Task: estimate the r2SCAN result for orthorhombic ordered Al$_{0.25}$Ga$_{0.75}$P in Amm2.
Answer: mean distance from Ga to its 4 nearest neighbours 2.368 Å

Task: estimate the HSE06 result for tetragonal Al1 Ga1 Li1 Na1 S4 in I$\bar{4}$ (remark: doubtful: two programs disagree under PBEsol).
Answer: mean distance from Ga to its 4 nearest neighbours 2.294 Å